Simulation summary

## tetragonal Br3 Nb1 O1 in P$\bar{4}$2$_{1}$m
r2SCAN+rVV10 shifted to the HSE06 gap results
photon energy at which the direct absorption coefficient reaches 1 μm⁻¹: 3.15 eV
computed energy difference ΔE (absorption onset minus band gap): 0.18 eV
photon energy at which the direct absorption coefficient reaches 10 μm⁻¹: 3.27 eV
direct contribution to the absorption coefficient at 589 nm: 0.00 per μm
ideal PCE at 0.5 μm absorber thickness (direct transitions only): 3.2 %

## K2NaTiF6 in Immm
r2SCAN+U shifted to the HSE06 gap results
photon energy at which the direct absorption coefficient reaches 1 μm⁻¹: 3.40 eV
computed energy difference ΔE (absorption onset minus band gap): 0.16 eV
photon energy at which the direct absorption coefficient reaches 10 μm⁻¹: 8.33 eV
direct contribution to the absorption coefficient at 589 nm: 0.00 per μm
ideal PCE at 0.5 μm absorber thickness (direct transitions only): 0.2 %

## monoclinic Na$_{2}$CaP$_{2}$S$_{6}$·8H$_{2}$O in C2/c
r2SCAN+rVV10 shifted to the HSE06 gap results
photon energy at which the direct absorption coefficient reaches 1 μm⁻¹: 4.66 eV
computed energy difference ΔE (absorption onset minus band gap): 0.18 eV
photon energy at which the direct absorption coefficient reaches 10 μm⁻¹: 4.96 eV
direct contribution to the absorption coefficient at 589 nm: 0.00 per μm
ideal PCE at 0.5 μm absorber thickness (direct transitions only): 0.0 %

## LiRaCuF6 in P312
r2SCAN shifted to the HSE06 gap results
photon energy at which the direct absorption coefficient reaches 1 μm⁻¹: 4.14 eV
computed energy difference ΔE (absorption onset minus band gap): 0.06 eV
photon energy at which the direct absorption coefficient reaches 10 μm⁻¹: 4.62 eV
direct contribution to the absorption coefficient at 589 nm: 0.00 per μm
ideal PCE at 0.5 μm absorber thickness (direct transitions only): 0.0 %

## triclinic O7 Rb4 Si2 Zn1 in P$\bar{1}$
r2SCAN shifted to the HSE06 gap results
photon energy at which the direct absorption coefficient reaches 1 μm⁻¹: 5.55 eV
computed energy difference ΔE (absorption onset minus band gap): 1.31 eV
photon energy at which the direct absorption coefficient reaches 10 μm⁻¹: 6.41 eV
direct contribution to the absorption coefficient at 589 nm: 0.00 per μm
ideal PCE at 0.5 μm absorber thickness (direct transitions only): 0.0 %

## rhombohedral Ba1 Mo2 O8 Rb2 in R$\bar{3}$m
r2SCAN shifted to the HSE06 gap results
photon energy at which the direct absorption coefficient reaches 1 μm⁻¹: 6.16 eV
computed energy difference ΔE (absorption onset minus band gap): 0.13 eV
photon energy at which the direct absorption coefficient reaches 10 μm⁻¹: 6.21 eV
direct contribution to the absorption coefficient at 589 nm: 0.00 per μm
ideal PCE at 0.5 μm absorber thickness (direct transitions only): 0.0 %

## Na3Mg2NpO6 in C2/m
r2SCAN shifted to the HSE06 gap results
photon energy at which the direct absorption coefficient reaches 1 μm⁻¹: 3.23 eV
computed energy difference ΔE (absorption onset minus band gap): 0.14 eV
photon energy at which the direct absorption coefficient reaches 10 μm⁻¹: 5.81 eV
direct contribution to the absorption coefficient at 589 nm: 0.00 per μm
ideal PCE at 0.5 μm absorber thickness (direct transitions only): 1.4 %

## SrB2O4 in Pbcn
r2SCAN shifted to the HSE06 gap results
photon energy at which the direct absorption coefficient reaches 1 μm⁻¹: 7.10 eV
computed energy difference ΔE (absorption onset minus band gap): 0.27 eV
photon energy at which the direct absorption coefficient reaches 10 μm⁻¹: 8.45 eV
direct contribution to the absorption coefficient at 589 nm: 0.00 per μm
ideal PCE at 0.5 μm absorber thickness (direct transitions only): 0.0 %

## SrSmAlO4 in I4mm
r2SCAN shifted to the HSE06 gap results
remark: 4f levels left out
photon energy at which the direct absorption coefficient reaches 1 μm⁻¹: 5.90 eV
computed energy difference ΔE (absorption onset minus band gap): 0.96 eV
photon energy at which the direct absorption coefficient reaches 10 μm⁻¹: 6.69 eV
direct contribution to the absorption coefficient at 589 nm: 0.00 per μm
ideal PCE at 0.5 μm absorber thickness (direct transitions only): 0.0 %

## monoclinic Al2 Ca1 O6 Ti1 in C2/c
r2SCAN shifted to the HSE06 gap results
photon energy at which the direct absorption coefficient reaches 1 μm⁻¹: 5.71 eV
computed energy difference ΔE (absorption onset minus band gap): 0.09 eV
photon energy at which the direct absorption coefficient reaches 10 μm⁻¹: 6.11 eV
direct contribution to the absorption coefficient at 589 nm: 0.00 per μm
ideal PCE at 0.5 μm absorber thickness (direct transitions only): 0.0 %

## orthorhombic Ba2 O4 Zr1 in Pbam
r2SCAN shifted to the HSE06 gap results
photon energy at which the direct absorption coefficient reaches 1 μm⁻¹: 4.93 eV
computed energy difference ΔE (absorption onset minus band gap): 0.47 eV
photon energy at which the direct absorption coefficient reaches 10 μm⁻¹: 5.66 eV
direct contribution to the absorption coefficient at 589 nm: 0.00 per μm
ideal PCE at 0.5 μm absorber thickness (direct transitions only): 0.0 %

## K6Ti2O7 in P21/c
r2SCAN shifted to the HSE06 gap results
photon energy at which the direct absorption coefficient reaches 1 μm⁻¹: 5.73 eV
computed energy difference ΔE (absorption onset minus band gap): 0.70 eV
photon energy at which the direct absorption coefficient reaches 10 μm⁻¹: 6.07 eV
direct contribution to the absorption coefficient at 589 nm: 0.00 per μm
ideal PCE at 0.5 μm absorber thickness (direct transitions only): 0.0 %

## monoclinic In1 O9 V3 in C2/c
r2SCAN shifted to the HSE06 gap results
photon energy at which the direct absorption coefficient reaches 1 μm⁻¹: 4.30 eV
computed energy difference ΔE (absorption onset minus band gap): 0.09 eV
photon energy at which the direct absorption coefficient reaches 10 μm⁻¹: 4.45 eV
direct contribution to the absorption coefficient at 589 nm: 0.00 per μm
ideal PCE at 0.5 μm absorber thickness (direct transitions only): 0.0 %

## Fr2Mg3F8 in C2/m
r2SCAN shifted to the HSE06 gap results
photon energy at which the direct absorption coefficient reaches 1 μm⁻¹: 7.53 eV
computed energy difference ΔE (absorption onset minus band gap): 0.21 eV
photon energy at which the direct absorption coefficient reaches 10 μm⁻¹: 9.27 eV
direct contribution to the absorption coefficient at 589 nm: 0.00 per μm
ideal PCE at 0.5 μm absorber thickness (direct transitions only): 0.0 %

## monoclinic Cu1 O6 Pd1 Te1 in C2/c
r2SCAN shifted to the HSE06 gap results
photon energy at which the direct absorption coefficient reaches 1 μm⁻¹: 2.76 eV
computed energy difference ΔE (absorption onset minus band gap): 0.10 eV
photon energy at which the direct absorption coefficient reaches 10 μm⁻¹: 3.25 eV
direct contribution to the absorption coefficient at 589 nm: 0.00 per μm
ideal PCE at 0.5 μm absorber thickness (direct transitions only): 7.3 %

## orthorhombic Al1 Mg1 O4 Sc1 in Imma
r2SCAN shifted to the HSE06 gap results
photon energy at which the direct absorption coefficient reaches 1 μm⁻¹: 6.16 eV
computed energy difference ΔE (absorption onset minus band gap): 0.59 eV
photon energy at which the direct absorption coefficient reaches 10 μm⁻¹: 6.82 eV
direct contribution to the absorption coefficient at 589 nm: 0.00 per μm
ideal PCE at 0.5 μm absorber thickness (direct transitions only): 0.0 %